Calculated properties

Q: What does AK13 give for Ga2AlB2As5 (Cm) (biaxially strained by -0.5% in the (010) plane) (remark: doubtful)?
A: The electron effective mass m* is 0.40 m_e.

Q: What does HSE06+D3(BJ) give for AsOF (P21)?
A: The electron effective mass m* is 1.06 m_e.

Task: estimate the rVV10 result for CS2 (P42/mnm).
Answer: electron effective mass m* 1.02 m_e

Q: What does rMS-RPBEl give for C6H8Cl2N2Ni (P2/c)?
A: The electron effective mass m* is 2.48 m_e.

Task: estimate the r²SCAN+rVV10 result for Sn2BiNbO6 (R3).
Answer: electron effective mass m* 1.07 m_e

Task: estimate the PBEsol+D3(BJ) result for ordered Sr0.5Ca0.5SO4 (R-3).
Answer: electron effective mass m* 0.49 m_e

Q: What does GLLB-SC give for KAg3ZrSe2S2 (Cmm2)?
A: The electron effective mass m* is 0.31 m_e.

Task: estimate the PBEsol result for K2PdTe2 (Cmc21).
Answer: electron effective mass m* 0.47 m_e

Q: What does r²SCAN give for In2Al5P6As (R3m)?
A: The electron effective mass m* is 0.34 m_e.

Task: estimate the r²SCAN+rVV10 result for ordered W0.5Mo0.5Te2 (Cmm2).
Answer: electron effective mass m* 0.59 m_e

Task: estimate the WC result for KScS2 (P63/mmc).
Answer: electron effective mass m* 0.71 m_e

Q: What does PBEsol give for Ba3V2O8 (R-3m) (+2% biaxial strain in the (0001) plane)?
A: The electron effective mass m* is 1.93 m_e.